RPBE//rev-vdW-DF2 predicts that the reaction SiH3N(CH3)2* → N(CH3)2* + SiH3* on Ni-terminated δ-Ni2Si(100) (axes b < a < c) precovered with 13.4 Si per nm² (1.05 nm² cell) (remark: the surface itself rearranges; the reactant is unbound in this method, so this means little) has an activation energy (Ea) relative to the adsorbed reactant state of 0.51 eV. rev-vdW-DF2 gives the reaction HCl* → Cl* + H* on Si-terminated tetragonal WSi2(112) precovered with 12.1 F per nm² (1.24 nm² cell) (remark: this method missed its lab check on clean surfaces' barriers; the surface itself rearranges; the layer has a lower arrangement that the search missed; the layer rearranges into a higher form than its reference, and a lower one may exist; the search may have missed a lower arrangement of the layer; may include a further rebuilding of the surface; the saddle is mainly another motion than the bond's breaking) an activation energy (Ea) relative to the adsorbed reactant state of 0.89 eV. r2SCAN+rVV10//rev-vdW-DF2 gives dissociation of adsorbed Al(C2H5)Cl into adsorbed AlCl and C2H5 on Al/Cu-terminated η2-CuAl(001) (axis setting b < c < a) (remark: the same calculation in rev-vdW-DF2 missed its lab check) an activation energy (Ea) relative to the adsorbed reactant state of 0.76 eV. rev-vdW-DF2 predicts that the reaction Ru(EtCp)(dmpd)* → Ru(dmpd)* + (EtCp)* on Ru(0001) precovered with 1.3 dmpd per nm² (1.59 nm² cell, dmpd: 2,4-dimethylpentadienyl) (remark: this method missed its lab check on clean surfaces' barriers; the path may rise further; a lower path may have been missed; only an estimate, as no saddle converged) has an activation energy (Ea) relative to the adsorbed reactant state of 2.12 eV and an apparent activation energy relative to the gas-phase reactant of 0.95 eV. RPBE//rev-vdW-DF2 gives the reaction CH2NH* → CH2N* + H* on Si/Ti-terminated Ti5Si3(0001) (remark: the program warned about an electronic state) an activation energy (Ea) relative to the adsorbed reactant state of 0.51 eV and an apparent activation energy relative to the gas-phase reactant of -1.29 eV. RPBE//rev-vdW-DF2 predicts that the reaction Ir(C2H4)2(acac)* → Ir(CH3C(O)CC(CH3)O)(C2H4)2* + H* on Ir(111) precovered with 2.5 acac per nm² (1.61 nm² cell, acac: acetylacetonate) (remark: the barrier may be far too high, as the path may not begin at the reactant's lowest pose; the reactant is unbound in this method, so this means little) has an activation energy (Ea) relative to the adsorbed reactant state of 4.44 eV. RPBE//rev-vdW-DF2 predicts that the fragmentation of surface-bound SiH3SiH2 into SiH3 and SiH2 adsorbates on Si-terminated Mo3Si(110) after preadsorption of 5.9 × 10¹⁴ O atoms/cm² (1.35 nm² surface supercell) (remark: the layer rearranges into a higher form than its reference, and a lower one may exist; an adsorbate has partly split) has an activation energy (Ea) relative to the adsorbed reactant state of 0.41 eV. RPBE//rev-vdW-DF2 gives the reaction Rh(cod)(Cp)* → Rh(cyclo[CH2CH2CHCHCH2CHCHCH])(Cp)* + H* on Rh(211) precovered with 7.9 NH per nm² (1.78 nm² cell, cod: 1,5-cyclooctadiene) (remark: the reactant is unbound in this method, so this means little) an activation energy (Ea) relative to the adsorbed reactant state of 1.59 eV. rev-vdW-DF2 gives the SiH2Cl2* → SiHCl2* + H* step on Si-terminated CoSi2(111) at a PF3 precoverage of 1.8 nm⁻² (1.12 nm² surface supercell) (remark: this method missed its lab check on clean surfaces' barriers) an activation energy (Ea) relative to the adsorbed reactant state of 0.59 eV, a reverse reaction barrier with respect to separately adsorbed products of 1.45 eV and an apparent activation energy relative to the gas-phase reactant of 0.16 eV. r2SCAN+rVV10//rev-vdW-DF2 gives dissociation of adsorbed cyclo[CH2CH2CH2CH2CH2CH2] into cyclo[CH2CH2CH2CH2CH2CH]* and H* on Pt(111) (remark: the same calculation in rev-vdW-DF2 missed its lab check) an activation energy (Ea) relative to the adsorbed reactant state of 0.58 eV and an apparent activation energy relative to the gas-phase reactant of -0.36 eV. r2SCAN+rVV10//rev-vdW-DF2 predicts that the reaction Si3H8* → SiH3SiH2* + SiH3* on Ru/Si-terminated CsCl-type RuSi(110) precovered with 6.2 CO per nm² (0.97 nm² surface supercell) (remark: the same calculation in rev-vdW-DF2 missed its lab check on clean surfaces' barriers; it may split as it lands; the barrier may be too high, as the path starts above the reactants' lowest state; the saddle has no imaginary mode on a rigid slab; the surface itself rearranges) has an activation energy (Ea) relative to the adsorbed reactant state of 1.04 eV. r2SCAN+rVV10//rev-vdW-DF2 gives the reaction SiN(CH3)2* → N(CH3)2* + Si* on Ni/Si-terminated NiSi(010) (axes b < a < c) (remark: the same calculation in rev-vdW-DF2 missed its lab check) an activation energy (Ea) relative to the adsorbed reactant state of 0.28 eV. rev-vdW-DF2 predicts that the reaction ZrCp2Cl2* → Zr(cyclo[CCHCHCHCH])CpCl2* + H* on Si-terminated ZrSi2(021) (axes c < a < b) (remark: this method missed its lab check; the barrier may be far too high, as the path may not begin at the reactant's lowest pose) has an activation energy (Ea) relative to the adsorbed reactant state of 1.11 eV and an apparent activation energy relative to the gas-phase reactant of 0.01 eV. r2SCAN+rVV10//rev-vdW-DF2 predicts that the reaction Al(CH3)2Cl* → Al(CH3)Cl* + CH3* on Al/Ir-terminated IrAl(110) precovered with 15.6 Ir per nm² (1.02 nm² cell) (remark: the same calculation in rev-vdW-DF2 missed its lab check on clean surfaces' barriers; a bond is so stretched that an adsorbate may be little more than its pieces; an adsorbed state may be short-lived; it may split as it lands; further bonds break past the saddle) has an activation energy (Ea) relative to the adsorbed reactant state of 0.41 eV. optB88-vdW//rev-vdW-DF2 predicts that the reaction Mo((CH3)3CN)2Cl2* → Mo((CH3)3CN)Cl2* + (CH3)3CN* on Mo(110) precovered with 9.1 CO per nm² (1.75 nm² surface supercell) (remark: the same calculation in rev-vdW-DF2 missed its lab check on clean surfaces' barriers; the surface itself rearranges; the layer rearranges into a higher form than its reference, and a lower one may exist; it may split as it lands; a ligand has nearly left the adsorbed molecule; the barrier may be far too high, as the path may not begin at the reactant's lowest pose; only an estimate, as no saddle converged) has an activation energy (Ea) relative to the adsorbed reactant state of 1.55 eV. r2SCAN+rVV10//rev-vdW-DF2 predicts that the reaction Al(N(CH3)3)* → Al* + N(CH3)3* on Al/Ru-terminated RuAl(110) (remark: the same calculation in rev-vdW-DF2 missed its lab check; the slab's lower magnetic state isn't used) has an activation energy (Ea) relative to the adsorbed reactant state of 0.89 eV. optB88-vdW//rev-vdW-DF2 predicts that Al(N(CH3)2)2F* → Al(N(CH3)2)F* + N(CH3)2* on the Al-terminated Ni2Al3(10-11) surface (remark: the same calculation in rev-vdW-DF2 missed its lab check) has an activation energy (Ea) relative to the adsorbed reactant state of 0.93 eV and an apparent activation energy relative to the gas-phase reactant of -2.51 eV. RPBE//rev-vdW-DF2 predicts that Rh(C2H4)2* dissociation to Rh(C2H4)* and C2H4* on Al–Rh-terminated RhAl(110) with an adlayer of 11.9 Al atoms nm⁻² (1.01 nm² surface supercell) has an activation energy (Ea) relative to the adsorbed reactant state of 0.84 eV and a reverse reaction barrier with respect to separately adsorbed products of 1.53 eV. rev-vdW-DF2 predicts that the reaction Cu(P(CH3)3)(Cp)* → Cu(cyclo[CCHCHCHCH])(P(CH3)3)* + H* on Al-terminated θ-CuAl2(001) precovered with 2.7 CH3CH(CH2)CH3 per nm² (1.83 nm² surface supercell) (remark: this method missed its lab check on clean surfaces' barriers; the surface itself rearranges; a bond is so stretched that an adsorbate may be little more than its pieces; the layer rearranges into a higher form than its reference, and a lower one may exist; the barrier may be far too high, as the path may not begin at the reactant's lowest pose; the search may have missed a lower arrangement of the layer) has an activation energy (Ea) relative to the adsorbed reactant state of 0.95 eV. optB88-vdW//rev-vdW-DF2 gives the reaction SiH3N(CH3)2* → N(CH3)2* + SiH3* on Si-terminated TaSi2(10-12) precovered with 7.9 Br per nm² (1.53 nm² cell) (remark: the same calculation in rev-vdW-DF2 missed its lab check on clean surfaces' barriers; the surface itself rearranges; an adsorbed state may be short-lived; it may split as it lands; the layer has a lower arrangement that the search missed; the saddle has no imaginary mode on a rigid slab; the layer rearranges into a higher form than its reference, and a lower one may exist; may include a further rebuilding of the surface; a lower path, on which other bonds change too, may exist) an activation energy (Ea) relative to the adsorbed reactant state of 3.88 eV. r2SCAN+rVV10//rev-vdW-DF2 predicts that the reaction Ni(iPr-dad)2* → Ni(iPr-dad)* + iPr-dad* on Al/Ni-terminated NiAl(110) precovered with 0.6 iPr-dad per nm² (1.64 nm² cell, iPr-dad: 1,4-diisopropyl-1,4-diazabutadiene) (remark: the same calculation in rev-vdW-DF2 missed its lab check on clean surfaces' barriers; the path may rise further; only an estimate, as no saddle converged) has an activation energy (Ea) relative to the adsorbed reactant state of 0.76 eV. r2SCAN+rVV10//rev-vdW-DF2 gives the bond scission of adsorbed CH3N(C)CH2CNC that gives CH3N(C)CHCNC* and H* on cobalt (0001) (remark: the same calculation in rev-vdW-DF2 missed its lab check; its magnetic state may differ from rev-vdW-DF2's) an activation energy (Ea) relative to the adsorbed reactant state of 0.89 eV. rev-vdW-DF2 predicts that W(CH3)(CH)(a) → W(CH)(a) + CH3(a) on the tungsten (110) surface (remark: this method missed its lab check) has an activation energy (Ea) relative to the adsorbed reactant state of 0.60 eV. optB88-vdW//rev-vdW-DF2 gives the reaction Mo((CH3)3CN)2* → Mo(CH3C(CH2)(CH3)N)((CH3)3CN)* + H* on Mo/Si-terminated tetragonal MoSi2(110) (remark: the same calculation in rev-vdW-DF2 missed its lab check) an activation energy (Ea) relative to the adsorbed reactant state of 1.62 eV. r2SCAN+rVV10//rev-vdW-DF2 predicts that the aluminum–Br bond-breaking step Al(CH3CH(CH2)CH3)Br* → Al(CH3CH(CH2)CH3)* + Br* on the Al-terminated D023 ZrAl3(110) slab (remark: the same calculation in rev-vdW-DF2 missed its lab check) has an activation energy (Ea) relative to the adsorbed reactant state of 0.11 eV. RPBE//rev-vdW-DF2 predicts that the reaction MoI2* → MoI* + I* on Si-terminated Mo5Si3(110) (remark: the barrier may be too low, as DFT didn't follow the whole path) has an activation energy (Ea) relative to the adsorbed reactant state of 1.24 eV. rev-vdW-DF2 gives the reaction CoCp(CO)2* → Co(cyclo[CCHCHCHCH])(CO)2* + H* on Co/Si-terminated CoSi(100) precovered with 6.4 Cl per nm² (1.56 nm² surface supercell) (remark: this method missed its lab check on clean surfaces' barriers; the surface itself rearranges; the layer rearranges into a higher form than its reference, and a lower one may exist) an activation energy (Ea) relative to the adsorbed reactant state of 0.78 eV.